DFT results

Al₄Co₄RuSi (space group Amm2)
functional: PBEsol
formation energy: -0.65 eV per atom

tetragonal SiS2 (space group I-42d), Ir substituting for Si, 1 in 8
functional: TPSS
net spin moment of the cell: 1 μB
largest spin moment on one atom: 0.451 μB

Ga₈Se₅S₃ (space group P3m1), Si substitutional on Ga (Si_Ga) (site 3 of 8), doped with 4.17% silicon
functional: r2SCAN
remark: doubtful
calculated widest gap near the Fermi level: 1.255 eV

double perovskite NbCoSr₂O₆ (space group Fm3̄m), neutral O self-interstitial (Oᵢ), supercell size: 40 atoms
functional: RS-DDH
calculated widest gap near the Fermi level: 3.384 eV
calculated gap between filled and empty levels: 3.384 eV

AlIn₅Sb₆ (space group P3m1)
functional: HSE06
calculated widest gap near the Fermi level: 0.510 eV
calculated gap between filled and empty levels: 0.510 eV

BeK₂Rb₂As₂, (112̄0) surface slab, roughly 8 angstroms thick, using the ordered phase's crystallographic axes
functional: SOGGA
electron affinity: 2.41 eV

PdSrSb, (112̄0) surface slab, roughly 9 angstroms thick, using the ordered phase's crystallographic axes
functional: LDA
density of states within about 0.2 eV of the Fermi level: 0.715 states/eV per atom

AgTi₃ (100) (space group P4/nmm), 4.3 Å thin film
functional: PBEsol
remark: doubtful: the cell's symmetry or starting geometry may have kept it from a lower structure
work function: 3.66 eV